ωB97X-D3(BJ) predicts that the gas-phase abstraction Ru(dmbd)(CO)3 + O → Ru(CH3C(CH2)C(CH2)CH2)(CO)3 + OH (dmbd: 2,3-dimethylbutadiene) has an entropy of activation along the spin-triplet route from free reactants at 298 K (1 bar standard state) of -120.6 J/(mol K) and a ZPE term in the triplet-channel enthalpy barrier referenced to infinitely separated reactants of -14.7 kJ mol⁻¹.

PBEsol ΔSCF on r2SCAN+rVV10 geometries predicts that an F atom (bonded to 3 La of the surface) of reacted ClF3 (split into ClF2 (on La) and F (on La)) on hydroxyl-terminated hexagonal La2O3(0001) with a surface OH density of 10.0 nm⁻² (coverage = 0.83/nm2) (remark: its lab check passed, but had no case like this; one of several forms of this termination; the surface is metastable, as it has a lower form; other products may be lower; a little less sure, as it converged slowly) has a F 1s core-level binding energy (CLBE, from the surface's pre-adsorption vacuum level, aligned to one measured peak) of 687.49 eV.

HSE06 hybrid DFT gives interstitial H near the interface of Al2O3 on cation-terminated In0.5Ga0.5As(001) (0.4 Å into the amorphous Al2O3 from interface 1, the upper cation-terminated (001) face of In0.5Ga0.5As against Al2O3, bonded to 1 O at charge +1, bonded to 1 In at charge -1) (remark: one site in one model; the H stays a proton, with its electrons on the stack's own atoms; a charge may be bound only by the small cell) a net spin moment, q = 0 of 1 Bohr magnetons, a length of the shortest bond formed by the H atom, with O, charge state 0 of 0.970 Å, a net atomic charge on the H atom from IAO population analysis, charge state 0 of 0.38 e and a peak single-atom spin from Hirshfeld population analysis, on In, in the 0 charge state of 0.29 Bohr magnetons.

DD-PBE0 on r2SCAN geometries gives amorphous As2Se3 with one added Al atom (in charge state +3, EF = (E_VBM + E_CBM)/2, averaged over the most favourable site per cell) (remark: not checked against measurements; a learned potential made the glass; the guest binds to a flaw of the glass in some cells) an insertion energy relative to an isolated Al atom of -3.51 eV.

r2SCAN+rVV10 gives a Ge dangling bond (backed by three Ge) near the interface of nitrided GeO2 on Ge(001) (0.9 Å into the Ge from interface 1, total charge 0, reaction: Ge• + H2 → Ge-H + H) (remark: one path at one site in one model; an end point may not be fully relaxed; not checked against measurements) a total-energy change from separated reactants to separated products of 1.60 eV.

harmonic transition-state theory on rev-vdW-DF2 predicts that the surface reaction CH2CHCHC_ads → CHCHCHC_ads + H_ads on single-crystal Ir(100) (remark: this method missed its lab check on barriers) has a lg(k_fwd/s⁻¹) at 200 °C of 11.4, a lg(k_fwd/s⁻¹) at 300 °C of 11.6, a lg(k_fwd/s⁻¹) at 400 °C of 11.8 and a log10 of the reverse rate coefficient in s⁻¹ per surface site at 300 °C, for unit coverages of the reacting species of 7.2.

r2SCAN meta-GGA gives a Zn atom (bonded to 4 O; 3.52 Å from the defect) at an O vacancy with one H 4.0 Å away (charge -1; as H on metal; the missing O was bonded to 4 In; the metals nearest to the vacant site are In at 1.7 Å, In at 1.9 Å, In at 2.0 Å, Zn at 3.7 Å and Ga at 3.8 Å) in amorphous InGaZnO_x (In/Ga/Zn molar ratio 4/1/1) (remark: not checked against measurements; a learned potential made the glass; metals trap two of the electrons, and in HSE06 such forms are almost never as stable as charge +1; without the cell's charged background, about 0.2 eV higher per unit of positive charge; with the core hole its sign may differ) an initial-state chemical shift of the Zn 1s binding energy from its mean in the defect-free film of -0.34 eV and a defect-induced initial-state shift in the Zn 1s binding energy of the same atom of -0.04 eV.

r2SCAN on HSE06 geometries predicts that a pair made of an O vacancy defect and La at the Al position (Vac_O–La_Al) in alpha-alumina (R-3c, no. 167) (charge +1, spin 1/2, about C1 symmetry, nucleus: O with 4 Al at 1.87 to 1.98 Å, 3.3 Å from the atom with the most spin) has a ¹⁷O CQ of 2.06 MHz and a net spin within the atom's Voronoi cell of 0.058 electrons.

HSE06 hybrid DFT gives a pair made of Si at the Hf position and Al at the Hf position (Si_Hf–Al_Hf) in HZO (Pc, no. 7) (polar orthorhombic phase, Hf and Zr in alternate (001) planes, charge 0, spin 1/2, about C1 symmetry, nucleus: Zr with 7 O at 2.05 to 2.32 Å, 3.44 Å from the atom with the most spin) (remark: a lower, rearranged state exists; the isotropic part is numerically unsure by about 3 MHz; the isotropic part lacks core polarization) a ⁹¹Zr principal hyperfine coupling constant of smallest magnitude of 2.90 MHz, an intermediate-magnitude principal value of the ⁹¹Zr hyperfine tensor of 3.75 MHz and a ⁹¹Zr principal hyperfine coupling constant of largest magnitude of 4.14 MHz.

r2SCAN meta-GGA gives a free-standing 1.17 nm thick (10-10) film of Ru (P63/mmc) (10 atomic layers, both faces Ru-terminated and cut 0.78 Å above the next layer, with 8.7 H atoms/nm² adsorbed in an ordered layer on the top face) (remark: magnetic here, unlike the bulk, perhaps spuriously; functionals differ widely on its moments) a largest atomic moment, m_max of 0.46 Bohr magnetons, a minimum local magnetic moment (negative if antiparallel to the largest) of -0.23 Bohr magnetons and a signed sum of atomic magnetic moments in the 11-atom cell of 0.09 Bohr magnetons.

r2SCAN+rVV10 predicts that a perovskite BaZrO3 supercell of 8 formula units with 1 Ba replaced by Zr and another 1 Ba removed (lowest-energy ordering found, stress-free Pmm2 structure) (remark: not checked against measurements) has an ECoN(Zr) of 5.9, a Δr_max(Zr) from the ideal site of 0.74 Å and a Δr_max(O) from the ideal site of 0.72 Å.

HSE06 hybrid DFT gives Te at the O position (Te_O) in low quartz (silica) (charge +1, spin 1/2, about C1 symmetry, nucleus: O with 2 Si at 1.63 Å, 3.11 Å from the atom with the most spin) a Fermi contact hyperfine coupling a_iso of ¹⁷O of -27.8 MHz, an anisotropic part b of the ¹⁷O hyperfine interaction (A∥ = a_iso + 2b) of -5.09 MHz, a ¹⁷O CQ of -5.17 MHz, an EFG asymmetry parameter η of 0.44, a net spin within the atom's Voronoi cell of 0.050 electrons and a spin-up minus spin-down s occupation in the atom's PAW sphere of 0.003 electrons.

r2SCAN on HSE06 geometries predicts that a pair made of a S substitutional and a Pt substitutional (S_Si–Pt_Si) in diamond cubic silicon (Fd-3m, no. 227) (charge +1, spin 1/2, about C1 symmetry, nucleus: Si with 3 Si at 2.34 to 2.37 Å and 1 Pt at 2.35 Å, 2.35 Å from the atom with the most spin) (remark: rough, as it's sensitive to the k-mesh; the isotropic part lacks core polarization) has an isotropic ²⁹Si hyperfine parameter A_iso of -106 MHz and a silicon-29 dipolar hyperfine coupling constant (A∥ − A_iso)/2 of -20.8 MHz.

DD-PBE0 on HSE06 geometries predicts that a pair made of a N vacancy defect and In at the Ga position (Vac_N–In_Ga) in wurtzite gallium nitride (P63mc, no. 186) (charge +2, spin 1/2, about Cs symmetry, nucleus: Ga with 3 N at 1.88 Å, 3.38 Å from the atom with the most spin) has a CQ(⁶⁹Ga) of 96.7 MHz and a net spin within the atom's Voronoi cell of 0.083 electrons.

r2SCAN-D4//rev-vdW-DF2 gives solid C12H36ClN2SbSi4 (SMILES C[Si](C)(C)[N]([Sb]([Cl])[N]([Si](C)(C)C)[Si](C)(C)C)[Si](C)(C)C) (crystal of discrete molecules packed in P21/c, 4 f.u. in the primitive cell) (remark: the same calculation in rev-vdW-DF2 missed its lab check on differences between like compounds) an electronic sublimation energy (no vibrational corrections) of 107.7 kJ mol⁻¹, a heat of sublimation at 298 K (approximated as static energy − 2RT) of 102.8 kJ mol⁻¹ and a dispersion component (D4) of the static energy of sublimation of 82.2 kJ mol⁻¹.

r2SCAN+rVV10 gives the reaction Mg-O + NH3 → Mg-NH2 + H-O of one molecule with one Mg-O bond in a-MgSiO3 (at one 1.97 Å bond picked for a low transition state, with the attacked Mg bonded to 4 O, and the leaving O to 1 Si and 2 Mg at angles of 91° and 141° to the bond, at the transition state) (remark: a learned potential made the glass; other bonds change too; the attacked bond doesn't fully break) an imaginary wavenumber ν̃‡ with the spectator glass atoms fixed of 263 cm⁻¹, a Mg–O distance (attacked atom to leaving atom) of 2.11 Å, a Mg(attacked)–N(molecule) distance of 2.01 Å, a distance between the N of the molecule and the transferred H of 2.51 Å and a d(O_leaving–H_transferred) of 0.98 Å.

rev-vdW-DF2 gives an ordered monolayer of the silanetriol C6H8O3Si (O-H* + R-Si(OH)3 → O-Si(OH)2R* + H2O, R = phenyl) on 4H-polytype SiC(0001) with every topmost Si atom bearing one OH (3.49 × 10¹⁴ molecules/cm², 2 per cell) (remark: on the hexagonally stacked one of this polytype's two terraces; the silanes aren't cross-linked) a mean number of surface anchoring bonds of 1 per molecule and a mean Si_ads–O_surf bond length of 1.65 Å.

HSE06 on r2SCAN geometries gives an O atom (bonded to 2 In and 1 Zn; 3.68 Å from the defect) at an O vacancy with one H 2.1 Å away (charge -1; as H on metal; the missing O was bonded to 2 Ga and 1 Zn; the metals nearest to the vacant site are Ga at 1.4 Å, Ga at 1.4 Å, Zn at 1.9 Å, Ga at 3.8 Å and In at 3.8 Å) in low-density amorphous InGaZnO4 (5.24 g/cm³) (remark: such values missed their lab check; a learned potential made the glass; metals trap two of the electrons, and in HSE06 such forms are almost never as stable as charge +1) an electric quadrupole coupling constant C_Q of the O-17 nucleus of 4.81 MHz.

r2SCAN meta-GGA gives the nearest metal to an H on metal at interstitial H (charge -1) in amorphous InGaZnO_x (In/Ga/Zn molar ratio 1/2/1) (remark: such values missed their lab check, which had only other elements; a learned potential made the glass; some sites include a lasting rearrangement of the glass; most sites probably have a lower form) a ¹¹⁵In C_Q magnitude (mean of 4 In sites) of 385 MHz, a smallest ¹¹⁵In NMR quadrupolar coupling magnitude C_Q among 4 sites where the atom in question is indium of 323 MHz, a ¹¹⁵In C_Q magnitude (max. of 4 In sites) of 480 MHz and a 1σ scatter of absolute ¹¹⁵In C_Q values over 4 sites occupied by In of 76 MHz.

r2SCAN+rVV10 predicts that Hf0.5Zr0.5O2:Zn (Pca2₁, 3.12% cation-site substitution, 1.56% of O sites vacant for charge balance) (Zr16Hf15ZnO63 SQS supercell, one configuration, matched to the polar phase's (111) plane at -2% biaxial strain, own lowest-energy orientation) has a mean atomic charge of Zn from Bader analysis of 1.38 e, a mean atomic charge of Hf from Bader analysis of 2.72 e, a mean atomic charge of Zr from Bader analysis of 2.69 e and a mean atomic charge of O from Bader analysis of -1.35 e.

rev-vdW-DF2 gives a bilayer of HfSSe (S-Hf-Se from the bottom) on HfSSe (Se-Hf-S from the bottom) in AcB CbA stacking (stacking listed bottom to top, anions in uppercase) (remark: not checked against measurements) an Ev vs. top-surface vacuum level of -5.892 eV and a CB edge position vs. top vacuum level of -5.361 eV.

harmonic transition-state theory on r2SCAN+rVV10//rev-vdW-DF2 predicts that the Langmuir–Hinshelwood step RhCl(PF3)2* + Al(CH3)2* → Al(CH3)2Cl* + Rh(PF3)2* on Rh(100) (remark: the same calculation in rev-vdW-DF2 missed its lab check on barriers; a ligand is bound by another atom than usual) has a log10 of the reverse rate coefficient in s⁻¹ per surface site at 300 °C, for unit coverages of the reacting species of 7.5.

GGA-PBEsol predicts that Co (Fm-3m) (in shear on (111) along [11-2], other stresses relaxed) (remark: past the first instability in PBEsol) has a shortest Co–Co bond length at peak stress among bonds present in the unstrained crystal of 2.41 Å and a length of the longest original Co–Co bond at the stress maximum of 2.62 Å.

LAK on r2SCAN geometries predicts that an O atom (bonded to 4 Zn; 3.04 Å from the defect) at an O vacancy (charge +2; the missing O was bonded to 4 Zn; nearest metals Zn at 1.6 Å, Zn at 1.9 Å, Zn at 2.2 Å, Zn at 2.5 Å and Zn at 3.1 Å) in amorphous Ga-Zn oxide (Ga:Zn = 1:5) (remark: such values missed their lab check; a learned potential made the glass; includes a lasting rearrangement of the glass; the sign means little, as η is near 1) has an electric quadrupole coupling constant C_Q of the O-17 nucleus of 1.58 MHz.

PBE0-D3(BJ)//ωB97X-D3(BJ) gives the pre-reaction complex of the gas-phase protolysis Al(OH)Cl2 + H2O → Al(OH)2Cl + HCl (2S+1 = 1) (remark: not checked against measurements) an enthalpy change from the free reactants at 298 K of -105.1 kJ mol⁻¹.

r2SCAN ΔSCF on r2SCAN+rVV10 geometries predicts that a Cl atom (in AlCl2; bonded to Al) of the adsorbed product of the step AlCl3 → AlCl2* + Cl* on bare Al(111) (coverage 0.91 per nm²) (remark: its lab check passed, but had no case like this; the product may have lower forms) has an EB(Cl 2p3/2) (EF = 0, calibrated to one experimental line) of 198.86 eV.

RPBE predicts that Ru substituting on the Mo site at the (211) twin interface in C11b-type MoSi2 (area per solute atom of 0.85 nm²) (remark: not checked against measurements) has a solute-induced change in the work of separation per solute atom in the Rice-Wang model, lowest-energy site on either fracture surface (negative = embrittling) of -0.98 eV.

rev-vdW-DF2 predicts that the transition state for diffusion of F into the Al/Ru-terminated RuAl(110) surface (the most weakly bound atom of an adsorbed layer of 5.3 F atoms/nm² (4 per cell), with the others left on the surface, between its most stable site on the surface and that up to 2.15 Å deep) has a vertical position of F above the clean surface's outermost atoms of -1.21 Å, a nearest-neighbor F–Al distance of 1.84 Å, a nearest-neighbor F–Ru distance of 2.18 Å, a distance d_F–F to the nearest neighbouring F of the overlayer of 4.88 Å and a Bader charge on F of -0.95 e.

rev-vdW-DF2 predicts that gaseous Gd(thd)3(bipy) (from the crystal with space group P-1, Z = 2 per primitive cell, hypothetical packing taken from the Dy analogue) has a permanent dipole moment of 6.35 D, a lowest harmonic frequency of 14 cm⁻¹, an average Gd–O bond length of 2.330 Å and an average Gd–N bond length of 2.594 Å.

binary-encounter-Bethe (BEB) theory on Hartree-Fock orbitals with an ωB97M-V threshold gives gaseous Pt(CO)3(PMe3) (name: tricarbonyl(trimethylphosphine)platinum) (remark: not checked against measurements) a σ_max (total electron-impact ionization) of 24.9 Å² and an incident electron energy at maximum ionization cross section of 82 eV.

HSE06 hybrid DFT gives W at the In position (W_In) in ZB indium phosphide (total spin moment of 2 μB in the +1 charge state and 1 μB in the 0 charge state) (remark: such barriers missed their lab check, and real ones can be far lower) a classical barrier to electron trapping by the defect in charge state +1, from configuration-coordinate curves of 0.01 eV and a Marcus electron-capture barrier, q = +1 of 0.01 eV.

HSE06 ΔSCF on r2SCAN geometries predicts that a pair made of Cu at the Zn position and Al at the Zn position (Cu_Zn–Al_Zn) in wurtzite zinc oxide (P63mc, no. 186) (charge 0, atom: O with 1 Al at 1.75 Å and 2 Zn at 1.96 to 1.97 Å, 1.7 Å from the defect) (remark: such values missed their lab check) has an O 1s XPS chemical shift relative to the defect-free host of -0.13 eV.